tetragonal CaFeCoAs2 (I-4m2, #119), (100) slab, thickness t = 5.8 Å; DFT (PBE) (remark: doubtful: the cell's symmetry or starting geometry may have kept it from a lower structure); density of states within about 0.2 eV of the Fermi level: 0.944 states/eV per atom
hexagonal AuAg3 (P6_3/mmc, #194), (0001) slab, thickness t = 9.6 Å; PW91 (remark: doubtful); density of states within about 0.2 eV of the Fermi level: 0.196 states/eV per atom
trigonal CrSeTe (P3m1, #156), 2D sheet, layer number N = 1; rev-vdW-DF2; density of states within about 0.2 eV of the Fermi level: 0.553 states/eV per atom; spin polarisation near the Fermi level: 64.90 %; largest spin moment on one atom: 2.586 μB
tetragonal Co2Cu2Al (I4/mmm, #139), (001) slab, thickness t = 14.6 Å; DFT (PBEsol); density of states within about 0.2 eV of the Fermi level: 1.163 states/eV per atom; spin polarisation near the Fermi level: -68.93 %; largest spin moment on one atom: 0.864 μB
tetragonal ScAu2 (I4/mmm, #139), (100) slab, thickness t = 3.5 Å; r2SCAN meta-GGA; density of states within about 0.2 eV of the Fermi level: 0.737 states/eV per atom
PtPdSi2 (Pmn21), (100) surface, 5.3 Å film; rev-vdW-DF2; density of states within about 0.2 eV of the Fermi level: 0.442 states/eV per atom
monoclinic NbMoAs2 (P2_1/m, #11); PW91; density of states within about 0.2 eV of the Fermi level: 0.586 states/eV per atom
HfZrCu (I4mm), (100) surface, 9.5 Å film; r²SCAN+SOC; density of states within about 0.2 eV of the Fermi level: 0.865 states/eV per atom
PtNiSi2, (110) film, about 9 Å thick; DFT-LDA; density of states within about 0.2 eV of the Fermi level: 0.213 states/eV per atom
FeB, (001) film, about 7 Å thick, with Ga for the outermost B; DFT (PBEsol); density of states within about 0.2 eV of the Fermi level: 0.716 states/eV per atom; spin polarisation near the Fermi level: -35.55 %; largest spin moment on one atom: 1.678 μB
rhombohedral molybdenum diboride; DFT (PBEsol); density of states within about 0.2 eV of the Fermi level: 0.306 states/eV per atom
tetragonal BaFe2PAs (I4mm, #107), (100) slab, thickness t = 5.7 Å; revPBE (remark: doubtful); density of states within about 0.2 eV of the Fermi level: 1.194 states/eV per atom